First-principles data

zinc blende Al0.75Sc0.25N with P on 8.33% of the anion sites (stress-free, one quasi-random Al36Sc12P4N44 cell) was studied in r²SCAN+rVV10, where its effective coordination number around P equals 4.0 and its mean interatomic distance from P to its bonded neighbors equals 2.300 Å.